Computed values

Bi4In2S9 (P-3c1) by r²SCAN+rVV10 -> lattice thermal conductivity in its best direction at 300 K by the Boltzmann equation in r2SCAN 1.43 W/(m K)
Ga₂Ca₃O₆ (R3̄m, #166) by r²SCAN+rVV10 -> formation energy -2.65 eV per atom
Zr₂ScN₃ (Immm, #71) by linear response in r²SCAN -> electron-phonon coupling λ in r2SCAN 0.51
CuCd3 (P42/mnm) by r2SCAN -> net magnetic moment 0.00 μB per atom
Ca4SiP4 (P-43n) by the Bethe-Salpeter equation (on r²SCAN's bands) -> binding energy of the lowest singlet exciton by the Bethe-Salpeter equation 0.107 eV, separation of the lowest singlet from the first that isn't dark 0.000 meV
Ba₃NF₃ (Pm3̄m, #221) by r2SCAN -> formation energy -2.79 eV per atom
Nb₅Ba₂O₉ (P4/mmm, #123) by phonons alone in r²SCAN, at 300 K -> mean free path of electrons at 300 K 14.1 nm, phonon-limited resistivity at 300 K 23.87 μΩ cm
Bi₂BaO₄ (C2/m, #12) by phonons at Γ and the response to a field (r²SCAN) -> static permittivity, as AMSET was given it 14.8, polar phonon's effective energy 43 meV
Zr₂Bi₅O₁₂ (C2/m, #12) by r2SCAN (remark: the magnetic order is undecided) -> largest atomic moment 0.15 μB, magnetisation 0.04 T, size of the spin polarisation at Fermi level 5 %, lead of parallel spins over the best other order 4 meV per magnetic atom
TiHfN (C2/m, #12) by r²SCAN, intrinsic part, bands filled at 300 K -> spin Hall conductivity in r2SCAN -181 ħ/e S/cm, spin Hall conductivity in r2SCAN with the spin along its own flow 119 ħ/e S/cm
V₄LiO₁₀ (Pm, #6) by r²SCAN+U -> bulk modulus 60 GPa
Hf₂GeN (P6₃/mmc, #194) by r2SCAN -> shear modulus 89 GPa, Young's modulus 229 GPa
Co₂Ca₂GeN (Immm, #71) by r2SCAN -> bulk modulus 87 GPa
lithium calcium germanate (I4̄2m, #121) by TASK -> computed band gap 6.28 eV
PtBa₂Ge₃ (P6/mmm, #191) by r2SCAN -> volume 27.2 Å³ per atom
Fe₅Ti₃P₄(101) (Pm, #6) by r2SCAN -> surface energy 1.99 J/m²
Bi2Fe4O9 (Pbam), gap: own, wavelength: 413, thickness: 200 by r²SCAN+U with independent particles and r²SCAN+U's gap, where absorption reaches 1 per μm -> photon energy at which absorption reaches 1 per μm 2.74 eV
CdCu₂SiSe₃S (Cm, #8), temperature: 300 by HSE06 -> lattice thermal conductivity in its best direction at 300 K by the Boltzmann equation in HSE06 3.43 W/(m K), mean lattice thermal conductivity with one isotope of each element at 300 K by the Boltzmann equation in HSE06 3.30 W/(m K), share of the heat-carrying phonons' scattering that is by four-phonon collisions at 300 K by the Boltzmann equation in HSE06 14.2 %, free path beyond which half of the heat is carried at 300 K by the Boltzmann equation in HSE06 141.1 nm, lattice thermal conductivity along a at 300 K by the Boltzmann equation in HSE06 3.42 W/(m K), lattice thermal conductivity along b at 300 K by the Boltzmann equation in HSE06 3.40 W/(m K)
Al₄GaSb₅ (Imm2, #44) by r2SCAN -> density 4.45 g/cm³, energy above competing phases 2 meV/atom, cohesive energy 3.25 eV/atom
Sc₅Li₃S₈ (R3̄m, #166) by r2SCAN -> formation energy -2.06 eV per atom
AgK₅O₂S (P4/mmm, #123) by HSE06 -> computed band gap 2.93 eV
GaFeMnO₄ (Imma, #74) by Boltzmann equation in the hybrid HSE06 (remark: without scattering by spins) -> ratio of the best direction's lattice thermal conductivity to the worst's at 300 K by the Boltzmann equation in HSE06 1.05, lattice thermal conductivity in its worst direction at 300 K by the Boltzmann equation in HSE06 14.37 W/(m K), mean lattice thermal conductivity in HSE06 at 300 K 14.72 W/(m K)
Bi₅Sn₂Ba₄ (P2/m, #10) by r²SCAN+rVV10, from the optical spectrum -> plasma energy of the free electrons 3.52 eV
AlCdSbS (Cc, #9) by DD-RSH-CAM with spin-orbit coupling -> computed excess of the least direct gap over the band gap by DD-RSH-CAM 0.14 eV
Li2Sr2Ge3 (Cmcm) by r²SCAN+rVV10 -> volume 23.1 Å³ per atom
TiTe5 (Cmcm) by r²SCAN, with independent particles -> film's extinction coefficient k at 365 nm 2.49, film's refractive index n at 365 nm 2.44
MoLi₅Br₈ (Cmmm, #65) by r²SCAN+U -> formation energy -1.50 eV per atom
CaMgBi (I4/mmm) by r²SCAN+rVV10, from the optical spectrum -> plasma energy of the free electrons 1.95 eV
copper aluminum telluride (I4̄2d, #122), anion: Te by HSE06+D3 -> energy of hydrolysis to H2Te -0.70 eV per H₂O
AuHf(111) (P4/mmm, #123) by r2SCAN -> surface energy 1.61 J/m²
TlSc₂S (R3̄m, #166) by Eliashberg theory (on r²SCAN's linear response, with PBEsol's spin-orbit correction) -> Sommerfeld coefficient γ in r2SCAN, with any correction for spin-orbit coupling 6.49 mJ/(mol K²), superconducting temperature by anisotropic Eliashberg theory in r2SCAN, with any correction for spin-orbit coupling 0.0 K, electron-phonon coupling λ 0.34, superconducting temperature by isotropic Eliashberg theory 0.0 K, product of λ and the phonons' mean square energy in r2SCAN, with any correction for spin-orbit coupling 147 meV², logarithmic mean energy of the phonons that couple in r2SCAN, with any correction for spin-orbit coupling 13.6 meV
Li4NH (I41/a), wavelength: 589 by HSE06 with independent particles, at 589 nm -> refractive index at 589 nm, if that lies below the direct gap, on HSE06's bands 2.16, birefringence at 589 nm, if that lies below the direct gap, on HSE06's bands 0.141